Computed values

compound, system, method, remark, "Eth (thermochemical, 0 K) [eV]"
electron-impact fragmentation of MnO2Cl gas into a rearranged MnOCl⁺ cation and the atomic anion O⁻, -, CCSD(T)//ωB97X-D3(BJ), not checked against measurements; some of this molecule's thresholds have a large triples correction; a ground state's spin is unsure; spin-contaminated, 12.73
the gas-phase dissociative ionization e⁻ + Al(iPr)Cl2 → Al(iPr)Cl⁺ + Cl + 2 e⁻, -, r2SCAN-D4//ωB97X-D3(BJ), not checked against measurements, 11.86
Zr⁺ + OH⁻ ion-pair channel in electron collisions with gas-phase Zr(OH), -, r2SCAN-D4//ωB97X-D3(BJ), not checked against measurements; an atom's spin-orbit lowering may be too small, 9.93
gas-phase dissociative electron attachment e⁻ + Ni(MeCp)(OH) → Ni(MeCp)⁻ + OH, -, r2SCAN-D4//ωB97X-D3(BJ), not checked against measurements; a ground state's spin is unsure, 3.51
gas-phase EI fragmentation ScHCl2 + e⁻ → [ScCl2]⁺ + H + 2e⁻, -, ωB97M-V//ωB97X-D3(BJ), not checked against measurements, 10.14
gas-phase EI fragmentation AlH(OSiH3) + e⁻ → [Al(OSiH3)]⁺ + H + 2e⁻, -, r2SCAN-D4//ωB97X-D3(BJ), not checked against measurements, 10.34
dissociative electron capture by gaseous SnF2(OH)2 to give SnF(OH)2⁻ and atomic fluorine, -, PBE0-D3(BJ)//ωB97X-D3(BJ), not checked against measurements, 1.34
the gas-phase dissociative electron attachment e⁻ + RhS → Rh⁻ + S, -, r2SCAN-D4//ωB97X-D3(BJ), not checked against measurements; an atom's spin-orbit lowering may be too small, 2.80
gas-phase dissociative ionization e⁻ + SeCl(NMe2) → SeCl + NMe2⁺ + 2 e⁻, -, CCSD(T)//ωB97X-D3(BJ), "not checked against measurements; a ground state's spin is unsure; the ion is taken intact, though it has a lower isomer", 11.34
gas-phase dissociative electron attachment e⁻ + HfMeF → HfF + CH3⁻, -, ωB97M-V//ωB97X-D3(BJ), not checked against measurements; the spin-orbit correction may lower a closed shell slightly too much, 2.86
gas-phase dissociative ionization e⁻ + SiCl2(NCMe) → SiCl(NCMe) + Cl⁺ + 2 e⁻, NCMe: acetonitrile, ωB97M-V//ωB97X-D3(BJ), not checked against measurements, 17.15
dissociative electron capture by gaseous TiClI to give TiI⁻ and atomic chlorine, -, PBE0-D3(BJ)//ωB97X-D3(BJ), not checked against measurements, 3.82
gas-phase EI fragmentation POBr + e⁻ → [PBr]⁺ + O + 2e⁻, -, r2SCAN-D4//ωB97X-D3(BJ), not checked against measurements, 15.45
gas-phase reaction e + Ru(CO)2(N2) → CO⁺ + Ru(CO)(N2) + 2e, -, r2SCAN-D4//ωB97X-D3(BJ), not checked against measurements, 15.81
reaction C2H5F(g) + e⁻ → C2H5⁺(g) + F⁻(g) + e⁻, parent molecule: fluoroethane, B2GP-PLYP-D3(BJ)//ωB97X-D3(BJ), not checked against measurements, 9.46
dissociative electron capture by gaseous IrF5 to give IrF4⁻ and atomic fluorine, -, r2SCAN-D4//ωB97X-D3(BJ), not checked against measurements, -1.64
dissociative electron attachment to gas-phase B(SH)2 forming SH⁻ and B(SH), -, PBE0-D3(BJ)//ωB97X-D3(BJ), not checked against measurements, 1.57
the gas-phase ion-pair formation e⁻ + Al(MeCp)Me → Al(MeCp)⁺ + CH3⁻ + e⁻, -, CCSD(T)//ωB97X-D3(BJ), not checked against measurements, 8.46
"electron-impact cleavage of gaseous [GaI3]2 into the monomer cation GaI3⁺, a neutral GaI3 monomer and 2 outgoing electrons", -, PBE0-D3(BJ)//ωB97X-D3(BJ), not checked against measurements, 10.08
the gas-phase ion-pair formation e⁻ + AlH(iBu) → Al(iBu)⁺ + H⁻ + e⁻, -, CCSD(T)//ωB97X-D3(BJ), not checked against measurements, 8.59
gas-phase reaction e + Ru(C2H4)(CO) → CO⁺ + Ru(C2H4) + 2e, -, CCSD(T)//ωB97X-D3(BJ), not checked against measurements; some of this molecule's thresholds have a large triples correction; a ground state's spin is unsure, 16.11
the gas-phase dissociative electron attachment e⁻ + InMePh → InMe + Ph⁻, -, ωB97M-V//ωB97X-D3(BJ), not checked against measurements, 0.43
gas-phase dissociative electron attachment e⁻ + Nb(NtBu)Cl3 → Nb(NtBu)Cl2 + Cl⁻, -, PBE0-D3(BJ)//ωB97X-D3(BJ), not checked against measurements, 1.05
reaction SbOF(g) + e⁻ → SbF⁺(g) + O⁻(g) + e⁻, -, PBE0-D3(BJ)//ωB97X-D3(BJ), not checked against measurements, 11.80
gas-phase ion-pair formation e⁻ + SiH(OMe)2 → SiH(OMe)⁻ + OCH3⁺ (rearranged) + e⁻, -, B2GP-PLYP-D3(BJ)//ωB97X-D3(BJ), not checked against measurements, 10.25
the gas-phase dissociative ionization e⁻ + BF3(py) → BF2(py) + F⁺ + 2 e⁻, py: pyridine, r2SCAN-D4//ωB97X-D3(BJ), not checked against measurements, 23.16
gas-phase EI fragmentation CClBrI + e⁻ → [CClBr]⁺ + I + 2e⁻, -, B2GP-PLYP-D3(BJ)//ωB97X-D3(BJ), not checked against measurements, 10.59
dissociative attachment process e + CFClBr → Br⁻ + CFCl in the gas phase, -, B2GP-PLYP-D3(BJ)//ωB97X-D3(BJ), not checked against measurements, -1.33
gas-phase dissociative ionization e⁻ + Hf(SiMe3)(OMe)3 → Hf(SiMe3)(OMe)2⁺ + OCH3 + 2 e⁻, -, B2GP-PLYP-D3(BJ)//ωB97X-D3(BJ), not checked against measurements, 11.14
reaction AlH(OH)2(g) + e⁻ → Al(OH)2⁺(g) + H⁻(g) + e⁻, -, ωB97M-V//ωB97X-D3(BJ), not checked against measurements; a structure keeps a stray imaginary mode, 10.11
gas-phase dissociative electron attachment e⁻ + Ru(allyl)Cl(CO) → Ru(allyl)(CO) + Cl⁻, -, r2SCAN-D4//ωB97X-D3(BJ), not checked against measurements, 0.59
gas-phase ion-pair formation e⁻ + SiH(OEt)2 → Si(OEt)2⁺ + H⁻ + e⁻, -, CCSD(T)//ωB97X-D3(BJ), not checked against measurements, 9.36